gaseous SbOCl2, name: dichlorooxoantimony; ωB97M-V//ωB97X-D3(BJ); cation relaxation energy (E_rearranged − E_neutral geometry) -1.44 eV; E(anion, optimized) − E(anion, neutral geometry) -0.49 eV
a 4-atom Cu cluster on Si(100)-(2×1), with one OH and one H on each dimer, and every OH on the same side of the row, lowest form found, unreacted with the surface; r2SCAN+rVV10 (remark: this method missed its lab check; an atom lies within the surface; includes the cost of raising sunken adatoms to the surface; rests on an intact structure that is metastable against reacting with the surface; the flat form isn't level); binding energy per atom relative to isolated adatoms (positive = bound) 0.51 eV; adatom detachment energy (one atom, final state an isolated adatom) 0.95 eV
adsorbate-free α-Al₂O₃(0001), reaction Al(OCH3)2* + CH3OH(g) → Al(OCH3)3* + H* (on O) at a top Al atom (originally bonded to 3 O), A = 1.37 nm² per surface cell; ωB97M-V//r2SCAN+rVV10 (remark: not checked against measurements); reaction energy ΔE for taking up the ligand -2.42 eV
extra H atom at an interstitial site near the amorphous SiO₂/amorphous InGaZnO₄ interface, z = 1.0 Å into a-InGaZnO₄ (z = 0 at interface 1), nearest bonded atoms 1 O at q = +1 and 2 Ga at q = -1; hybrid DFT (HSE06) (remark: one site in one model; this method missed its lab check); Fermi contact coupling of 1H at the atom carrying the most spin, charge state 0 1186.0 MHz
reaction Ta((CH3)3CN)(N(CH3)2)N* → Ta((CH3)3CN)(N(CH3)2)* + N* on N-terminated ε-TaN(10-11); rev-vdW-DF2 (remark: this method puts whole depositions too far uphill); ΔE_rxn (species adsorbed separately) 0.65 eV
amorphous InGaZnO4 (cooled at 270 K/ps), O atom (bonded to 1 In, 2 Ga and 1 Zn; 3.51 Å from the defect) at interstitial H (charge +1; as a hydroxyl; nearest metals Zn at 2.4 Å, Zn at 2.5 Å, Zn at 2.6 Å, Ga at 2.6 Å and In at 2.6 Å); DFT (r2SCAN) (remark: such values missed their lab check; a learned potential made the glass); C_Q(¹⁷O) 2.06 MHz; electric field gradient asymmetry parameter 0.53
phosphorus at the Σ5 (210)[001] symmetric tilt grain boundary in fcc iridium, 1 solute atom per 0.83 nm²; DFT (r2SCAN) (remark: only its sign was checked against measurements; the fracture surfaces are metastable); Rice-Wang embrittlement energy per solute atom, signed negative for embrittlers and positive for cohesion enhancers, solute at its lowest-energy site on either fracture surface -1.97 eV; change in work of separation per area, solute in the most favourable surface site on either side of the fracture -0.38 J/m2
LaLuO₃ with the perovskite structure, (001) epilayer, biaxial strain -3%, SG P21/m, pseudocubic a ≤ b, single domain, T = 0 K, const. strain; DFT (PBEsol) (remark: not checked against measurements); cross-plane relative permittivity εr from the D–E chord between ±1 MV/cm 37.8; out-of-plane ΔP at 1 MV/cm 3.25 μC cm⁻²; out-of-plane energy storage density at 1 MV/cm 1.65 J/cm³
reaction [Ge(OH)₃(H₂O)₂]⁺ ⇌ [Ge(OH)₄] + H₂O + H⁺ in aqueous solution; r2SCAN-D4/SMD//B3LYP-D4 with no outer waters and a literature proton hydration energy (remark: the same calculation in ωB97M-V/SMD missed its lab check; the method's mean absolute error on like measurements is 4.0 log units); pK_a at 25 °C -8.9
third transition state in the aqueous cleavage of the Ge-Ge bond of GeH(GeH3)2-GeH3 (a cluster model of germanium) by water, 3 further explicit waters, in pure water, direct path with no adduct; at this point: H transfer; B3LYP-D4/C-PCM; Ge–Ge distance to the leaving group 4.310 Å; magnitude of the imaginary wavenumber 726 1/cm
F-doped silicon oxide (SiOF) with 7 at.% F (amorphous Si₃₆F₈O₆₈ model), reaction Si-F + HBr → Si-Br + HF of one molecule with one Si-F bond, one representative 1.57 Å bond, attacked Si coordinated by 1 F and 3 O, leaving F by 1 Si; r2SCAN on r2SCAN+rVV10 geometries (remark: barely checked against measurements; the glass is a bond-switching model; probably about 0.2 eV too low, to judge by coupled cluster on molecules); relative TS energy ΔETS (w.r.t. the gas-phase reactant and guest-free glass) 1.97 eV; ETS − E(lowest state of the molecule beside the bond) 2.06 eV
indium zinc oxide (amorphous, 1 In per 3 Zn), O atom (bonded to 1 In and 3 Zn; 2.56 Å from the defect) at an O vacancy holding two H (charge 0; as two H on metals; the missing O was bonded to 2 In and 2 Zn; nearest metals Zn at 1.9 Å, Zn at 2.3 Å, In at 2.4 Å, In at 2.6 Å and Zn at 2.7 Å); HSE06 on r2SCAN geometries (remark: such values missed their lab check; a learned potential made the glass; includes a lasting rearrangement of the glass; the sign means little, as η is near 1); C_Q(¹⁷O) -2.79 MHz
zinc-blende Si₀.₅Ge₀.₅ (space group F4̄3m, #216), Fe interstitial defect, an ordered alloy, charge +1, spin 3/2, about C3v symmetry, nucleus: Si with 4 Ge at 2.40 Å, 4.58 Å from the atom with the most spin, mean of 6 alike; r2SCAN on HSE06 geometries; atomic spin population (Voronoi partitioning) 0.005 electrons
gallium(III) phosphide (GaP) (space group F4̄3m, #216), antiphase boundary with (112) as its boundary plane, after in-plane rigid-body translation from the ideal structure, average of two inequivalent boundaries; LDA on r2SCAN geometries (remark: not checked against measurements; the two boundaries charge each other, so it depends on their spacing); fault energy per unit area 761 mJ/m²
PtSi(011) slab with one Zn atom substituted at the Pt site 1.0 Å below its Si-terminated surface, cell edges b₀ < a₀ < c₀, Zn sits off the site in the optimized structure; rev-vdW-DF2 (remark: this method missed its lab check on pure metals); Zn-for-Pt substitution energy vs. solid zinc and platinum 1.37 eV; segregation energy relative to the equivalent site 4.0 Å below the surface (negative if this site is favored) -0.67 eV
gaseous Ta(NEt)Cl3, name: trichloro(ethylimido)tantalum; r2SCAN-D4//ωB97X-D3(BJ) (remark: not checked against measurements); vertical IP 9.40 eV; IE_ad 8.89 eV; EA_vert 0.64 eV; adiabatic electron affinity Eea 1.04 eV; negative-ion vertical detachment energy 1.63 eV
Sc-substituted rutile TiO₂ (8-f.u. supercell, 2 Sc_Ti, 1 oxygen vacancy), lowest-energy configuration found, (110) film coherently strained to SnO₂, space group Cm, ideal rutile axes with a ≤ b, single domain at 0 K and constant strain; DFT-LDA (remark: the same calculation in r2SCAN+rVV10 missed its lab check; for one orientation of the dopants; undoped rutile TiO2 comes out much too soft); cross-plane relative permittivity εr from the D–E chord between ±1 MV/cm 27.8; induced polarization along the film normal at E = 1 MV/cm (stiffer bias polarity) 2.28 μC cm⁻²; electrostatic energy density stored at 1 MV/cm in the dielectrically stiffer direction along the film normal 1.13 J/cm³
layered hexagonal (held flat) AlN with B on 8.33% of the cation sites and Lu on 8.33% of the cation sites, stress-free, one quasi-random Al40B4Lu4N48 cell; DFT-LDA (remark: not checked against measurements); ΔE relative to wurtzite 230.4 meV per formula unit
clean Rh(111), C atom (bonded to 3 H and N; one of 9 alike) of intact adsorbed Ta(NMe2)5, surface coverage 1.01 nm⁻²; PBEsol ΔSCF on r2SCAN+rVV10 geometries (remark: its lab check passed, but had no case like this; at best metastable, as a reacted form is lower; the hole is probably overscreened in this small cell; a charge-transfer final state, so the main line may lie higher); carbon 1s electron binding energy below the Fermi level after calibration against a single experimental peak 285.63 eV
O in place of one Si atom 0.6 Å below the Si-terminated C54-TiSi2(111) surface, axes a < b < c, O relaxes off the site; RPBE on rescaled rev-vdW-DF2 geometries (remark: the same calculation in rev-vdW-DF2 missed its lab check on pure metals; the clean surface is partly reconstructed); reaction energy for substituting O for Si, consuming H₂O(g) and releasing H₂(g) and Si(s) -0.09 eV; segregation energy relative to the equivalent site 4.4 Å below the surface (negative if this site is favored) -2.12 eV
indium zinc oxide (amorphous, 1 In per 2 Zn), O atom (bonded to 2 In and 2 Zn; 2.73 Å from the defect) at an O vacancy (charge 0; the missing O was bonded to 2 In and 2 Zn; nearest metals Zn at 1.7 Å, In at 1.8 Å, In at 2.1 Å, Zn at 2.9 Å and Zn at 3.5 Å); LAK on r2SCAN geometries (remark: such values missed their lab check; a learned potential made the glass; it may ionize in a larger cell); C_Q(¹⁷O) 1.69 MHz
SiHCl₃* → SiCl₃* + H* step on the Si-terminated IrSi(011) slab (axes b < a < c); optB88-vdW//rev-vdW-DF2 (remark: not checked against measurements); ΔE_rxn (species adsorbed separately) -1.21 eV
splitting of the Si–Br bond in Si(SiH₃)₃–Br (a cluster mimicking Si after halogen-based etching) on reaction with NH₃ under aqueous conditions, plus 3 explicit H2O, etchant conc. 1 M, proceeding associatively; ωB97M-V/SMD//B3LYP-D4 (remark: this method missed its lab check; the change with temperature is unreliable); overall free-energy barrier ΔG‡ (80 °C, largest climb from the reactants or any earlier minimum) 49.9 kJ/mol; log10 of the Eyring rate constant per bond (s⁻¹) at 80 °C and 1 M etchant 5.5
5-atom Au nucleus on a W(110) substrate, most stable cluster geometry obtained, surface reaction not included; r2SCAN+rVV10 (remark: this method missed its lab check; a larger cell may hold a lower, longer shape); adatom detachment energy (one atom, final state an isolated adatom) 0.06 eV